Calculated properties

PBEsol+D3(BJ) predicts that a two-dimensional structure of GaInSe2 (bilayer, one layer rotated by 180°, Se directly above Se) (remark: doubtful) has an E_vac − E_VBM of 5.68 eV. r2SCAN+rVV10 gives orthorhombic GaInPAs (Pmm2) (superlattice with 3/3 periodicity) an electron effective mass m* of 0.06 m_e. GGA-PBE gives hexagonal NbTaC2 (P-6m2) a D(E) averaged from about 0.4 eV below to about 0.4 eV above EF of 0.417 states/eV per atom. rev-vdW-DF2 gives a two-dimensional structure of WS2 (bilayer, one layer rotated by 180°, S directly above S) an E_vac − E_VBM of 5.74 eV. PET-OMat-S (machine-learned potential) gives orthorhombic VTiSiGe (Pmmn) (superlattice with 1/1 periodicity) an average volume per atom of 14.6 Å³/atom. PBE+D3(BJ) gives 3R-MoSSe (R3m) an a-axis lattice constant of 3.217 Å, a c-axis lattice parameter of 18.46 Å, a density ρ of 6.232 g/cm^3, a ⟨dNN⟩ of 2.444 Å and an average distance d_avg from S to the 3 nearest atoms of 2.404 Å. DFT-LDA gives PtNiSi2 (Pmn21) an a-axis lattice constant of 3.468 Å, a lattice parameter b of 5.307 Å, a c-axis lattice parameter of 5.725 Å, a density ρ of 9.769 g/cm^3, a ⟨dNN⟩ of 2.326 Å and an average distance d_avg from Si to the 8 nearest atoms of 2.495 Å. GGA-PBEsol predicts that rhombohedral YLaCF (R-3m) (superlattice with 4/4 periodicity) (remark: doubtful: the k-mesh, or the interpolation on it, may be too coarse) has a D(E) averaged from about 0.4 eV below to about 0.4 eV above EF of 0.368 states/eV per atom. GGA-PBEsol gives rhombohedral Sn2BiLiO6 (R3) an average volume per atom of 12.6 Å³/atom. GGA-PBEsol gives trigonal AlGaSiO (P3m1) a density ρ of 3.323 g/cm^3, a ⟨dNN⟩ of 2.062 Å, an a-axis lattice constant of 3.847 Å, a c-axis lattice parameter of 5.490 Å and an average distance d_avg from Si to the 4 nearest atoms of 2.412 Å. r²SCAN gives tetragonal Ga2AsP (P-4m2) (superlattice with 3/3 periodicity) a density ρ of 4.746 g/cm^3, a ⟨dNN⟩ of 2.402 Å, an a-axis lattice constant of 3.931 Å, a c-axis lattice parameter of 16.67 Å, an average distance d_avg from P to the 4 nearest atoms of 2.379 Å and an average distance d_avg from As to the 4 nearest atoms of 2.435 Å. SevenNet-0 (machine-learned potential) gives trigonal InScY (P3m1) (superlattice with 2/2 periodicity) a K0 of 56 GPa. optB88-vdW predicts that ZrIr2 (Fd-3m) has a D(E) averaged from about 0.4 eV below to about 0.4 eV above EF of 0.929 states/eV per atom. r²SCAN gives monoclinic In2Al2P2BiSb (Pm) (superlattice with 1/1 periodicity) (remark: doubtful: it includes the strain energy of another functional's geometry) an enthalpy of formation of -0.18 eV/atom. GGA-PBE predicts that In2AlGaAsSb3 (Pm) (2 + 2 superlattice) has an average distance d_avg from Al to the 4 nearest atoms of 2.670 Å and an average distance d_avg from Ga to the 4 nearest atoms of 2.673 Å. PBE+D3(BJ) predicts that a two-dimensional structure of GeSe2 (bilayer, one layer rotated by 180°, Se directly above Se) has an a-axis lattice constant of 3.576 Å, a ⟨dNN⟩ of 2.566 Å, a thickness excluding van der Waals radii of 9.784 Å and a spacing d between monolayer centers in the bilayer of 6.737 Å. SevenNet-0 (machine-learned potential) predicts that orthorhombic NiCoGeSi (Pmm2) has an enthalpy of formation of -0.33 eV/atom. DFT-LDA gives a two-dimensional structure of Bi2S3 (remark: doubtful: it includes the strain energy of another functional's geometry) an enthalpy of formation of -0.40 eV/atom. GGA-PBE predicts that Y2Al2SiGe (Amm2) (1 + 1 superlattice) has an enthalpy of formation of -0.66 eV/atom. SevenNet-l3i5 (machine-learned potential) gives tetragonal Zn2CdMgO4 (P-4m2) (superlattice with 1/1 periodicity) an enthalpy of formation of -1.61 eV/atom. PBE+D3(BJ) predicts that a sheet of VPO3 (two layers, turned 180°, O over O) (remark: doubtful: the run may have ended in a false, metastable or unconverged electronic or spin state) has a largest local spin magnetic moment μ_spin of 2.257 Bohr magnetons. GGA-PBEsol gives orthorhombic Ni3Mo (Pmmn) (remark: doubtful: it includes the strain energy of another functional's geometry) an enthalpy of formation of -0.10 eV/atom. SCAN predicts that a sheet of NbS2 (two layers, turned 180°, S over S) has a D(E) averaged from about 0.2 eV below to about 0.2 eV above EF of 0.544 states/eV per atom. r²SCAN gives trigonal NbZrTaN3 (P3m1) an average volume per atom of 11.1 Å³/atom.